HISS run on As replacing Ga near the interface of Al2O3 on As-terminated In0.5Ga0.5As(001), top interface Al2O3/In0.5Ga0.5As(001) with As termination, no. 1, 5.5 Å on the In0.5Ga0.5As side (remark: one site in one model; shallow levels aren't counted) finished: stable charge state at the VBM of In0.5Ga0.5As = 2 e, stable defect charge state at E_F = E_C of In0.5Ga0.5As = 0.00 e